{"compound": "Zr2CSb", "space_group": "R-3m", "method": "GGA-PBEsol", "directionally averaged resistivity–mean free path product [10⁻¹⁶ Ω m²]": 10.82, "ab-plane ρ × λ [10⁻¹⁶ Ω m²]": 8.453, "ρλ figure of merit for c-axis transport [10⁻¹⁶ Ω m²]": 24.61, "Poisson's ratio (Hill)": 0.351, "isotropic aggregate V_P [km s⁻¹]": 5.197, "speed of sound (shear waves, polycrystal) [km s⁻¹]": 2.489}